r2SCAN meta-GGA run on LiF [Fm-3m], neutral Li interstitial, 54-atom cell, Li-rich (remark: doubtful: it includes the strain energy of another functional's geometry) finished: ΔEf = 5.08 eV
DFT (PBE) run on Mg2Cd2Se3Te [P3m1], (11-20) surface, 8.8 Å thin film finished: ionization potential = 5.87 eV
DFT (PBEsol) run on Al5P3As2 [R3m], (11-20) surface, 5.9 Å film finished: conduction band minimum below the vacuum level = 5.21 eV
DFT (PBEsol) run on In2GaAs3 [P3m1], (11-20) surface, 8.4 Å thin film finished: average nearest-neighbor distance = 2.534 Å, film thickness (nucleus to nucleus) = 7.077 Å, shortest interatomic distance = 2.444 Å
DFT (PBE) run on MnCuIn4 [I422] (remark: not the ground state) finished: density of states within about 0.4 eV of the Fermi energy = 0.594 states/eV per atom, spin polarisation in the vicinity of the Fermi level = -22.62 %, largest atomic spin magnetic moment = 2.836 μ_B
r2SCAN meta-GGA run on In3GaTe2Se2 [P3m1], neutral point defect V_Ga, supercell of 32 atoms finished: largest atomic spin magnetic moment = 0.071 μ_B
r2SCAN meta-GGA run on InAlPSb [Pmm2], neutral point defect V_Sb, supercell of 32 atoms finished: calculated largest Eg near the Fermi energy = 0.348 eV, calculated HOMO-LUMO gap = 0.000 eV
MACE-MPA-0 (machine-learned potential) run on Pb2TiSnO6 [I4mm] finished: bulk modulus K = 76 GPa
r2SCAN meta-GGA run on 2H-tungsten diselenide, neutral point defect V_W, supercell of 24 atoms (remark: doubtful: the moment doesn't fit the electron count, so bands are partly filled on this k-mesh) finished: net spin magnetisation per cell = 1.868 μ_B, largest atomic spin magnetic moment = 0.241 μ_B
r2SCAN meta-GGA run on Ti2SiGe [C2/m] finished: shortest interatomic distance = 2.587 Å
LAK run on SnSiO4 [Pc], (010) surface, 16.0 Å film finished: calculated minimum direct band gap = 3.502 eV
PET-OMat-S (machine-learned potential) run on Ta4CN [P21/m] finished: cell volume per atom = 13.7 A^3/atom